Calculated properties

Q: What does HSE06 hybrid DFT give for the (100) surface plane of indium gallium aluminum nitride (InGa<sub>3</sub>Al<sub>2</sub>N<sub>6</sub>) in #5 (film 14.4 angstroms in thickness)?
A: The surface energy is 2.1 J/m².

Q: What does HSE06 hybrid DFT give for the (001) surface plane of indium telluride (In<sub>2</sub>Te) in #12 (film 12.4 angstroms in thickness) (remark: doubtful: it includes the strain energy of another functional's geometry)?
A: The surface energy is -0.1 J/m².